{"formula": "Nb(110) with a terrace F coverage of 3.3 nm⁻²", "case": "etch step *NbOF2 + *F → NbOF3(g) (the Nb is an adatom, and takes F from the terrace), 1.23 nm² slab cell", "xc": "RPBE//r2SCAN+rVV10", "remark": "not checked against measurements; its electronic state is in doubt", "E_rxn to the isolated products [eV]": 1.79, "ΔE_rxn before desorption of the products [eV]": 0.27, "energy change on desorption of the gaseous product [eV]": 1.52, "reaction energy to the adsorbed product in its most stable configuration found [eV]": 0.09}
{"formula": "the reaction Ru(acac)2* + O* → Ru(acac)* + CH3C(O)2CHC(CH3)O* on Ru(10-15)", "case": "acac: acetylacetonate", "xc": "r2SCAN+rVV10//rev-vdW-DF2", "remark": "this method puts whole depositions too far uphill", "ΔE_rxn (species adsorbed separately) [eV]": 0.23}
{"formula": "H atom transfer from adsorbed CHNH to the Al-terminated Al3Ti(110) surface, leaving HCN*", "xc": "RPBE//rev-vdW-DF2", "remark": "not checked against measurements", "ΔE_rxn (species adsorbed separately) [eV]": 0.18}
{"formula": "dissociation step *CH3OH → *CH3 + *OH on the (111) facet of Rh", "xc": "r2SCAN+rVV10//rev-vdW-DF2", "remark": "not checked against measurements; the slab's lower magnetic state isn't used", "ΔE_rxn (species adsorbed separately) [eV]": -0.43}
{"formula": "the reaction CH3CH2CH2C* → CH3CH2CHC* + H* on Pt(111)", "xc": "optB88-vdW//rev-vdW-DF2", "remark": "not checked against measurements", "ΔE_rxn (species adsorbed separately) [eV]": 0.25}
{"formula": "amorphous sp² network of BN", "case": "reaction B-N + HF → B-F + H-N of one molecule with one B-N bond, for one representative 1.42 Å B–N bond, attacked B coordinated by 3 N, leaving N by 3 B, at 102° and 115° to the breaking bond", "xc": "PBE0-D3(BJ) on r2SCAN+rVV10 geometries", "remark": "the same calculation in r2SCAN+rVV10 missed its lab check on reaction energies; the glass is a bond-switching model; the molecule splits at another bond first; the attacked bond doesn't fully break", "energy of the product minus that of the free molecule plus the empty glass [eV]": -0.77}
{"formula": "surface reaction CH3CH2I_ads → C2H5_ads + I_ads on single-crystal Ni(111)", "xc": "rev-vdW-DF2", "remark": "not checked against measurements", "ΔE_rxn (species adsorbed separately) [eV]": -1.13}
{"formula": "Al(CH3)2ClF + TaF4 → Ta(CH3)F4 + Al(CH3)ClF reaction with all species adsorbed on Al-terminated Al3Ta(110)", "xc": "rev-vdW-DF2", "remark": "this method puts whole depositions too far uphill", "ΔE_rxn (species adsorbed separately) [eV]": -0.09}